formula, symmetry, method, result
tetragonal AgGa2Te4, P-42m, r2SCAN+rVV10, states at the Fermi level per eV per atom of its element (Ag 4d) 0.19; states at the Fermi level per eV per atom of its element (Ga 4s) 0.007; states at the Fermi level per eV per atom of its element (Ga 4p) 0.035; states at the Fermi level per eV per atom of its element (Te 5s) 0.008; states at the Fermi level per eV per atom of its element (Te 5p) 0.66
monoclinic HgAsS2, C2, r2SCAN+rVV10, hole mass (along b) 0.46 m_e; hole mass (at 6° from [10−1]) 0.55 m_e; hole mass (at 27° from the normal to the ab plane) 1.4 m_e
orthorhombic BaPd3Sn, Imma, r2SCAN, interband ε2 (3 eV) 8.6; interband ε2 (5 eV) 4.0
rhombohedral Rb4PtP2, R-3m, r2SCAN+rVV10, nearest neighbours (Pt–P) 2.24 Å; nearest neighbours (Rb–P) 3.43 Å; nearest neighbours (Rb–Pt) 3.49 Å
Ca2V2O7, C2/m, r2SCAN, bulk over shear modulus 2.50; longitudinal sound speed 6.34 km/s; transverse sound speed 3.24 km/s; mean sound speed 3.63 km/s; Debye temperature 441 K; minimum lattice thermal conductivity 1.2 W/(m K)
tetragonal Sc4Ir3Zn, I4/mmm, r2SCAN, absorption of a small sphere in water (400 to 700 nm) 21 μm²/μm³; absorption of a small sphere in water (700 to 1350 nm) 4.6 μm²/μm³
monoclinic Sr3InGe3, C2/m, r2SCAN, "electrons per atom (filled shells, In 5s) 1.2; band centre from the Fermi level (filled shells, In 5s) -6.07 eV; electrons per atom (filled shells, In 5p) 2.2; band centre from the Fermi level (filled shells, In 5p) -3.57 eV; electrons per atom (filled shells, Ge 4s) 1.6; band centre from the Fermi level (filled shells, Ge 4s) -8.30 eV"
Ba2LuWO6, R-3m, HSE06, computed band gap 0.82 eV